DFT (r2SCAN) run on Fe5Pt3PdNi (P4mm), (110) surface, 7.5 Å film finished: net magnetic moment μ = 1.8 Bohr magnetons per atom
optB86b-vdW run on Pb4S3Se (Pmmn), (100) facet, 10.5 Å thick film (remark: doubtful: it includes the strain energy of another functional's geometry) finished: surface energy γ = 0.7 J/m2
rVV10 run on Zr2Sn3S7Se3 (Cm), sheet, 2 layers finished: E_vac − E_CBM = 5.6 eV
DFT (r2SCAN) run on TaCo6Ge6 (P6/mmm), (10-11) facet, 7.5 Å thick film finished: surface energy γ = 1.6 J/m2
MACE-MPA-0 (machine-learned potential) run on Zn3Se2Te (I-4m2) (remark: without LO-TO splitting) finished: highest optical phonon frequency at Γ = 205 cm^-1
r²SCAN+D3(BJ) run on Bi2In2GaSbSe9 (Cm) finished: ΔH_f = -0.5 eV per atom
hybrid DFT (HSE06) run on BaCaF2 (R-3m), (11-20) surface, 10.9 Å film (remark: doubtful: it includes the strain energy of another functional's geometry) finished: surface energy γ = 0.4 J/m2
DFT-PBEsol run on Mn2CoBi3S6 (C2/m) finished: excess enthalpy over a mechanical mixture of R-3m MnBiS2 and R-3m CoBiS2 = 21.35 meV per atom, Hill-averaged Poisson ratio = 0.404, polycrystalline longitudinal sound velocity = 3.970 km/s, S-wave velocity of the polycrystalline material = 1.592 km/s, Debye temperature derived from elastic moduli = 198.8 K
hybrid DFT (HSE06) run on MnFe4B2P (Fmmm), Te substituting for P, 1 in 4 (remark: doubtful: it includes the strain energy of another functional's geometry) finished: substitution energy = 3.4 eV
optB86b-vdW run on rutile GeO2 (P42/mnm), oxygen-site hydrogen, 1 out of 16 finished: theoretical maximum gap around the Fermi energy = 2.385 eV, theoretical energy gap between occupied and unoccupied states = 0.000 eV [experiment: undoped GeO2 (rutile, P42/mnm): optical gap 5.35 eV (direct-allowed transition)]
DFT (r2SCAN) run on RhNi2Al3 (P4/mmm) finished: DOS within ~0.2 eV of E_F = 0.362 states/eV per atom
HSEsol run on CsAgBr2, thin film exposing the (100) face, roughly 10 Å in thickness, outermost Ag sites occupied by Au finished: ionization potential (IP) = 6.4 eV
DFT (r2SCAN) run on Cd2Zn4S3Se3 (Pm), zinc-site indium (site 1 of 4), 1 out of 8 finished: substitution energy = 1.6 eV
WC run on mitrofanovite Pt3Te4, platinum-site rhodium (next to 3 Pt and 3 Te), 16.7% Rh doping finished: DOS within ~0.4 eV of E_F = 0.401 states/eV per atom
TASK run on YScInAl (F-43m) finished: DOS within ~0.4 eV of E_F = 0.427 states/eV per atom
PET-OMat-S (machine-learned potential) run on Nb6Mo5Co (Immm) finished: isotropic shear modulus μ (Hill approximation) = 68.56 GPa, VRH-averaged elastic modulus E = 185.1 GPa, Hill-averaged Poisson ratio = 0.350, polycrystalline longitudinal sound velocity = 5.691 km/s, S-wave velocity of the polycrystalline material = 2.736 km/s, Debye temperature derived from elastic moduli = 359.3 K
BLYP run on 3C-SiC (F-43m), silicon-site niobium, 1 out of 27 finished: theoretical maximum gap around the Fermi energy = 1.704 eV, theoretical energy gap between occupied and unoccupied states = 0.000 eV [experiment: undoped SiC (3C, F-43m): band gap 2.2 eV (298 K)]
DFT-PBEsol run on CuAsO4 (I41md), (110) facet, 4.5 Å thick film finished: surface energy γ = 0.5 J/m2
DFT (r2SCAN) run on CoPt2Ni2 (I4mm), neutral antisite cobalt on the nickel sublattice (next to 4 Co, 4 Ni and 4 Pt), 25 atoms/cell finished: DOS within ~0.4 eV of E_F = 0.967 states/eV per atom, spin polarization near the Fermi level = -64.17 %, total spin magnetic moment of the cell = 23.01 μB, maximum spin magnetic moment on a single atom = 2.156 μB
DFT-PBEsol run on Zr2AgIn (I4/mmm), neutral antisite zirconium on the indium sublattice, 32-atom cell, μ_i = μ_i(pure element) finished: defect formation energy = 1.3 eV
DFT-PBEsol run on tistarite (Ti2O3), titanium-site antimony, 1 out of 16 finished: substitution energy = 6.3 eV
r²SCAN+SOC run on Ba2LaPd4Sn3 (C222) finished: DOS within ~0.4 eV of E_F = 0.585 states/eV per atom
DFT (r2SCAN) run on Sc6SnSe5 (C2/m) finished: DOS within ~0.4 eV of E_F = 0.543 states/eV per atom
PBEsol+DMFT run on TiTa4Mn5 (P4/mmm) finished: maximum dynamically screened moment of a d shell in the paramagnetic state = 0.225 μB, maximum short-time (τ = 0) d-shell moment = 1.823 μB, quasiparticle mass enhancement = 1.285